Calculated properties

According to HSE12, ZrGe [Cmcm] (+1.5% biaxial strain in the (001) plane) has a minimum optical phonon frequency ω_min at the Γ point (imaginary modes negative) of 99.71 cm⁻¹.
At the DFT-r2SCAN level, Mo2N [R-3m] shows a minimum optical phonon frequency ω_min at the Γ point (imaginary modes negative) of 128.1 cm⁻¹.
According to DFT-r2SCAN, Ge4SnSSe4 [R3m] (uniaxial strain ∥ [1-100]: +2.25%) has a minimum optical phonon frequency ω_min at the Γ point (imaginary modes negative) of 34.05 cm⁻¹.
According to PET-MAD-S 1.6 (machine-learned potential), In2Ge2ScGaSe6 [C2] has a minimum optical phonon frequency ω_min at the Γ point (imaginary modes negative) of -86.99 cm⁻¹.
At the rigid-ion Morse (force field) level, ZnO (zinc oxide) [P3m1] shows a minimum optical phonon frequency ω_min at the Γ point (imaginary modes negative) of 59.13 cm⁻¹.
At the BEEF-vdW level, BaCd2N2 (barium cadmium nitride) [P-3m1] shows a minimum optical phonon frequency ω_min at the Γ point (imaginary modes negative) of 81.56 cm⁻¹.
According to rVV10, Pt5S3Se5Te2 [P3m1] has a minimum optical phonon frequency ω_min at the Γ point (imaginary modes negative) of 14.49 cm⁻¹.
According to DFT-r2SCAN, BaScAgS2Se [Cmcm] has a minimum optical phonon frequency ω_min at the Γ point (imaginary modes negative) of 40.06 cm⁻¹, an average ε∞ of 6.822 and a n∞ (orientational average) of 2.612.
At the DFT-PBEsol level, Ta2WMo3 intermetallic [P4/mmm] shows a minimum optical phonon frequency ω_min at the Γ point (imaginary modes negative) of 84.54 cm⁻¹, a ρph(300 K) in the ab plane of 4.150 micro-ohm cm, a phonon-limited electrical resistivity ρc at 300 K of 4.779 micro-ohm cm, an electron-phonon mass enhancement parameter λ of 0.222 and an electron mean free path at 300 K of 20.28 nm.
According to r²SCAN+D3(BJ), Bi4P2S3 [P-3m1] has a minimum optical phonon frequency ω_min at the Γ point (imaginary modes negative) of 20.00 cm⁻¹.
At the DFT-HSE06 level, MnFe2Co3 [P4/mmm] shows a minimum optical phonon frequency ω_min at the Γ point (imaginary modes negative) of 152.9 cm⁻¹.
At the DFT-HSE06 level, Ni4BC [P4/mmm] shows a minimum optical phonon frequency ω_min at the Γ point (imaginary modes negative) of 58.46 cm⁻¹.
According to DFT-r2SCAN, La2PdZnAs2O2 [P-4m2] (+0.8% equibiaxial strain in (110)) has a minimum optical phonon frequency ω_min at the Γ point (imaginary modes negative) of 50.74 cm⁻¹.
According to DFT-r2SCAN, Nb3Rh [Pm-3n] (+1% biaxial strain in the (111) plane) has a minimum optical phonon frequency ω_min at the Γ point (imaginary modes negative) of 106.1 cm⁻¹.
According to DFT-HSE06, Sr2CuAl intermetallic [R3m] has a minimum optical phonon frequency ω_min at the Γ point (imaginary modes negative) of 62.13 cm⁻¹.
At the DFT-HSE06 level, Te [R-3] (at a pressure of 0.5 GPa) shows a minimum optical phonon frequency ω_min at the Γ point (imaginary modes negative) of 61.90 cm⁻¹.
At the DFT-PBEsol level, Mg3Pb2HgS6 (magnesium lead mercury sulfide) [P3m1] (lattice fixed to that of Mg3Cd2HgS6) shows a minimum optical phonon frequency ω_min at the Γ point (imaginary modes negative) of -38.53 cm⁻¹.
At the DFT-PBEsol level, Ca4CdTe5 (calcium cadmium telluride) [I4/mmm] shows a minimum optical phonon frequency ω_min at the Γ point (imaginary modes negative) of -25.86 cm⁻¹.
At the SevenNet-0 (machine-learned potential) level, Y4NO3 [Pm-3m] shows a minimum optical phonon frequency ω_min at the Γ point (imaginary modes negative) of 97.87 cm⁻¹.
According to DFT-r2SCAN, Lu3ScS8 (lutetium scandium sulfide) [P1] has a minimum optical phonon frequency ω_min at the Γ point (imaginary modes negative) of 67.12 cm⁻¹, an average ε∞ of 6.857 and a n∞ (orientational average) of 2.619.
At the DFT-HSE06 level, Li2HgSnSeTe3 [Cm] (uniaxial strain ∥ [010]: +0.8%) shows a minimum optical phonon frequency ω_min at the Γ point (imaginary modes negative) of 34.70 cm⁻¹.
According to rev-vdW-DF2, Te2As2S [R-3m] has a minimum optical phonon frequency ω_min at the Γ point (imaginary modes negative) of 49.65 cm⁻¹.
At the DFT (LDA) level, Ga2AlAsSb2 [P3m1] (uniaxial strain ∥ [0001]: +2.25%) shows a minimum optical phonon frequency ω_min at the Γ point (imaginary modes negative) of 46.52 cm⁻¹.
According to DFT-r2SCAN, AlAsO4 [P3121] (+1.5% biaxial strain in the (0001) plane) has a minimum optical phonon frequency ω_min at the Γ point (imaginary modes negative) of 48.61 cm⁻¹.
According to PET-OMAD-S (machine-learned potential), BaCaCu2Ga2 [P-3m1] has a minimum optical phonon frequency ω_min at the Γ point (imaginary modes negative) of 51.14 cm⁻¹.
According to PET-OMat-S (machine-learned potential), SrGe2Se3 [P-3m1] has a minimum optical phonon frequency ω_min at the Γ point (imaginary modes negative) of -64.62 cm⁻¹.
At the PET-OMat-S (machine-learned potential) level, YTi2Rh3 intermetallic [P4/mmm] shows a minimum optical phonon frequency ω_min at the Γ point (imaginary modes negative) of 68.50 cm⁻¹.
According to PET-OMAD-S (machine-learned potential), MgTiIrZn intermetallic [F-43m] has a minimum optical phonon frequency ω_min at the Γ point (imaginary modes negative) of 116.0 cm⁻¹.
At the DFT-r2SCAN level, Ba2LaS3 (barium lanthanum sulfide) [P-3m1] (lattice fixed to that of Ca2LaS3) shows a minimum optical phonon frequency ω_min at the Γ point (imaginary modes negative) of 109.7 cm⁻¹.
According to DFT-PBEsol, YBiO4 (yttrium bismuth oxide) [P2/c] has a minimum optical phonon frequency ω_min at the Γ point (imaginary modes negative) of 75.76 cm⁻¹.
At the PET-OMat-S (machine-learned potential) level, MgAg2Al2 [C2/m] (at 4.5 GPa) shows a minimum optical phonon frequency ω_min at the Γ point (imaginary modes negative) of 63.72 cm⁻¹.
According to DFT-PBEsol, Rb2I2BrCl [Cm] has a minimum optical phonon frequency ω_min at the Γ point (imaginary modes negative) of 22.34 cm⁻¹, an average ε∞ of 3.445 and a n∞ (orientational average) of 1.856.